DFT results

| formula | space group | case | theory | result |
|---|---|---|---|---|
| Pb4La4Th5O20 | Cmcm | - | r2SCAN | net magnetic moment 0.00 μB per atom |
| K4Na4Tl3InAl4F24 | P-42m | - | HSE06 | calculated band gap 5.07 eV |
| BeZrTe | P-3m1 | - | r2SCAN+rVV10 | net magnetic moment 0.00 μB per atom |
| FeAlCrO4 | P4122 | (110) surface | RPBE | adsorption energy of CO by RPBE -0.44 eV |
| NaYb2Ta7C8 | P-3m1 | no spin | r2SCAN | density 11.86 g/cm³; cohesive energy 7.31 eV/atom; states at Fermi level 0.435 per eV per atom |
| LiTiSi | P63/mmc | - | r2SCAN | bulk modulus 89 GPa |
| ordered Sr0.5Ca0.5UO4 | P21/m | - | r2SCAN | net magnetic moment 0.00 μB per atom |
| InPO4 | Pnma | (110) surface | r2SCAN | ionization potential 7.54 eV |